{"compound": "P1 Zr2", "space_group": "P6̄2m", "method": "DFT (PBEsol)", "density [g/cm³]": 6.534, "mean distance to the nearest neighbour [Å]": 2.700, "lattice constant a [Å]": 7.095, "lattice constant c [Å]": 3.732, "mean distance from the Zr site to its first shell of neighbours [Å]": 2.901}
{"compound": "Al1 Au1 Co2 O4", "space_group": "C2/m", "method": "DFT (PBEsol)", "density [g/cm³]": 8.164, "mean distance to the nearest neighbour [Å]": 1.916, "lattice constant a [Å]": 12.01, "lattice constant b [Å]": 2.871, "lattice constant c [Å]": 4.834, "β of the conventional cell [°]": 97.88}
{"compound": "Al1 Mg2 O6 Ta1", "space_group": "P4/mmm", "method": "DFT (PBE)", "density [g/cm³]": 5.125, "mean distance to the nearest neighbour [Å]": 1.997, "lattice constant a [Å]": 3.847, "lattice constant c [Å]": 7.718, "mean distance from the Mg site to its 12 nearest neighbours [Å]": 2.708}
{"compound": "hexagonal barium iodide", "method": "PBE+D3(BJ)", "density [g/cm³]": 5.285, "mean distance to the nearest neighbour [Å]": 3.533, "lattice constant a [Å]": 9.116, "lattice constant c [Å]": 5.123, "shortest distance from Ba to another atom [Å]": 3.439, "observed": "a = 9.147, c = 5.173 Å (anti-Fe2P type, powder, high-pressure form); BaI2 (Pnma): density = 5.15 g/cm³ (printed as specific gravity)"}